Computed values

compound & space group & method & result \\
\hline
Pd$_{3}$Ga & No. 140 & a learned potential, Reuss's bound at 300 K, on a structure that the potential relaxed and DFT didn't & K$_{R}$ (300 K, MLIP) 167.8 GPa \\
RhBO3 & P6322 & r2SCAN & E$_{f}$ -1.67 eV atom⁻¹ \\